Within WC, SrCd2S3 (Cmmm) is found to have a minimum optical phonon frequency ω_min at the Γ point (imaginary modes negative) of -80.52 cm-1. Within MACE-MPA-0+D3(BJ) (machine-learned potential), Zn2GeHfO6 (R3) is found to have a minimum optical phonon frequency ω_min at the Γ point (imaginary modes negative) of 113.8 cm-1. Within PET-MAD-S 1.6 (machine-learned potential), ZnRuP2 (R3m) is found to have a minimum optical phonon frequency ω_min at the Γ point (imaginary modes negative) of 67.49 cm-1. Within PBEsol+U, an atomically thin sheet of CdH2O2 is found to have a minimum optical phonon frequency ω_min at the Γ point (imaginary modes negative) of 220.1 cm-1. Rb2NiTe2 (Immm) (+1.5% shear deformation between [100] and [010]) was studied in LDA, where its minimum optical phonon frequency ω_min at the Γ point (imaginary modes negative) equals 43.75 cm-1. Within PET-MAD-S 1.6 (machine-learned potential), HfSiO4 (I41/amd) (+3.6% uniaxial strain along [100]) is found to have a minimum optical phonon frequency ω_min at the Γ point (imaginary modes negative) of 148.7 cm-1. Within r2SCAN+rVV10, Ge2HfSnO6 (P4/mmm) is found to have a minimum optical phonon frequency ω_min at the Γ point (imaginary modes negative) of -244.4 cm-1. Within MACE-MPA-0 (machine-learned potential), Pd2Cu2InGa (P-6m2) is found to have a minimum optical phonon frequency ω_min at the Γ point (imaginary modes negative) of -54.03 cm-1.